Computed values

compound & symmetry & theory & ΔH_f [eV per atom] \\
\hline
Cs2MgGe & Cmcm & HSE06 & -0.07 \\